1. hydroxylated α-Al₂O₃(0001) termination with 15.3 μ-OH/nm², N atom (in a molecule with no bond to the surface; bonded to 2 C and Hf; accepting an H bond from O; one of 4 alike) of intact adsorbed Hf(NEtMe)4, surface coverage 0.73 nm⁻²: HSE06 ΔSCF on r2SCAN+rVV10 geometries (remark: not checked against measurements) core-level N 1s binding-energy shift (relative to N bonded to 2 C and Hf in gaseous Hf(NEtMe)4) -0.54 eV
2. bare (001) surface of monoclinic HfO₂, N atom (in C4H13N2Si; bonded to 2 C and Si, and to Hf of the surface) of reacted SiH(NMe2)3 (split into C4H13N2Si (on Hf and O) and C2H6N (on Hf)), surface coverage 0.95 nm⁻²: r2SCAN ΔSCF on r2SCAN+rVV10 geometries (remark: not checked against measurements; the surface is metastable, as it has a lower form; other products may be lower) core-level N 1s binding-energy shift (relative to N bonded to 2 C and Si in gaseous SiH(NMe2)3) 0.71 eV, initial-state part of the N 1s shift (relative to N bonded to 2 C and Si in gaseous SiH(NMe2)3) 2.08 eV, final-state (screening) part of the N 1s shift (relative to N bonded to 2 C and Si in gaseous SiH(NMe2)3) -1.37 eV
3. β-Si3N4(0001) with 6.0 NH2 and 6.0 NH per nm², N atom (in C4H12N2Si; bonded to 2 C and Si; accepting an H bond from N; one of 2 alike) of the adsorbed product of the step N-SiH(NMe2)2* + H → N-Si(NMe2)2* + H2 (earlier: SiH(NMe2)3 binds at N-H and loses NMe2 as HNMe2), coverage 0.67 per nm²: HSE06 ΔSCF on r2SCAN+rVV10 geometries (remark: not checked against measurements; the product may have lower forms) core-level N 1s binding-energy shift (relative to N bonded to 2 C and Si in gaseous SiH(NMe2)3) -1.08 eV
4. Al2O3 on GaN(0001), N atom (bonded to 3 Ga at 1.92 Å; 2.2 Å from the defect's centre; 3.9 Å into the GaN from the interface at the Ga face (0001) of GaN) at a Ga vacancy (charge 0; spin moment 3 μB; 6.1 Å into the GaN from the interface at the Ga face (0001) of GaN) in a stack: r2SCAN ΔSCF on HSE06 geometries (remark: atoms' shifts narrowly missed their lab check; one small model of the interface; the glass has partly ordered; the mean of any spin-split line) core-level N 1s binding-energy shift (relative to the same atom without the defect) -1.20 eV
5. hydroxylated monoclinic ZrO2(-111), with 4.5 bridging OH per nm², N atom (in C4H13HfN2O; bonded to 2 C and Hf, and to Zr of the surface) of the adsorbed product of the step O-Hf(NMe2)3* + H2O → O-Hf(NMe2)2(OH)* + HNMe2 (earlier: Hf(NMe2)4 binds at O-H and loses NMe2 as HNMe2), coverage 0.75 per nm²: HSE06 ΔSCF on r2SCAN+rVV10 geometries (remark: not checked against measurements; the product may have lower forms) core-level N 1s binding-energy shift (relative to N bonded to 2 C and Hf in gaseous Hf(NMe2)4) -0.25 eV
6. hafnium silicate (HfSiO₄) (space group I4₁/amd), nitrogen on the oxygen site next to titanium on the hafnium site (N_{O}–Ti_{Hf}), charge -1, atom: N with 1 Si at 1.68 Å, 1 Ti at 1.83 Å and 1 Hf at 2.25 Å, part of the defect: PBEsol ΔSCF on r2SCAN geometries (remark: such values missed their lab check) core-level N 1s binding-energy shift (relative to N on O's site at charge -1) 0.69 eV
7. distorted, bare (100) slab of cubic TaN, N atom (in C12H30N4W; bonded to 2 C and W, and to Ta of the surface) of reacted W(NtBu)2(NMe2)2 (split into C10H24N3W (on N and Ta) and C2H6N (on Ta)), surface coverage 0.65 nm⁻²: r2SCAN ΔSCF on r2SCAN+rVV10 geometries (remark: not checked against measurements; the thin slab distorts; the surface is metastable, as it has a lower form; the slab is probably too thin, so it may be 0.4 eV off; other products may be lower) core-level N 1s binding-energy shift (relative to N bonded to 2 C and W in gaseous W(NtBu)2(NMe2)2, after adding the adsorbate-free surface's work function) -1.29 eV, initial-state part of the N 1s shift (relative to N bonded to 2 C and W in gaseous W(NtBu)2(NMe2)2, after adding the adsorbate-free surface's work function) 0.51 eV, final-state (screening) part of the N 1s shift (relative to N bonded to 2 C and W in gaseous W(NtBu)2(NMe2)2, after adding the adsorbate-free surface's work function) -1.80 eV
8. aluminum nitride (AlN), gold on the aluminum site (Au_{Al}), charge -2, atom: N with 3 Al at 1.81 Å and 1 Au at 2.29 Å, 2.3 Å from the defect: HSE06 ΔSCF on r2SCAN geometries (remark: such values missed their lab check) core-level N 1s binding-energy shift (relative to the perfect crystal) -2.03 eV